At the HSE level, a thin film exposing the (100) face of HfRhPtIn (~8 Å thick, outermost In replaced by Ga) shows a calculated band gap of 0.00 eV.
In experiments on bulk Nb0.875Ti0.125 (alloy, Im-3m), the band gap is 0 eV (a metal, no gap). At the AM05 level, TiNb$_{7}$ (100) in I4/mmm, tetragonal (slab thickness = 11.5 Å) shows a calculated band gap of 0.00 eV.
At the TASK level, a sheet of WMoSe2Te2 in C2/m (1 layer) shows a calculated band gap of 1.59 eV.
At the HSE level, Ga2Al2PSb2As in Pmm2 shows a calculated band gap of 0.88 eV.
At the r²SCAN level, a thin film exposing the (11$\bar{2}$0) face of SrPdSb (~9 Å thick, indexed on the ordered crystal's axes, outermost Sb replaced by P) shows a calculated band gap of 0.00 eV.
At the HSEsol level, Ru$_{2}$CoNiGe$_{4}$ (010) in Cm, monoclinic (slab thickness = 9.3 Å) shows a calculated band gap of 0.00 eV.
At the HSE level, Hf$_{5}$RuRh$_{4}$ (110) in P4/mmm, tetragonal (slab thickness = 4.6 Å) shows a calculated band gap of 0.00 eV.
According to optB88-vdW, vacancy-ordered double perovskite Rb$_{2}$SnBr$_{6}$ in Fm$\bar{3}$m, cubic has a calculated band gap of 1.07 eV.
According to HISS+SOC, TiRhPtCu in P$\bar{1}$, triclinic has a calculated band gap of 0.00 eV.
At the HSE level, the (10-10) surface of YSc2S3 in P-3m1 (6.4 Å film) shows a calculated band gap of 0.00 eV.
According to HISS+SOC, Ni$_{2}$CuTe$_{2}$S$_{4}$ in Cm, monoclinic has a calculated band gap of 0.00 eV.
According to HISS, the (10-10) surface of Y6AlTe2 in P-62m (7.1 Å film) has a calculated band gap of 0.00 eV.
According to HSE12s, the (100) surface of Pt5Cu in C2/m (11.6 Å film) has a calculated band gap of 0.00 eV.
At the r2SCAN+D3(BJ) level, Al$_{2}$Si$_{2}$O$_{7}$ in C2/m, monoclinic shows a calculated band gap of 6.30 eV.
At the HSE level, Mg$_{3}$PtPd in Cmcm, orthorhombic shows a calculated band gap of 0.00 eV.
At the HSEsol level, a (001) film of Ca2CdO3 (about 10 Å thick ({110} on the underlying cubic axes), with Sr for the outermost Ca) shows a calculated band gap of 2.31 eV.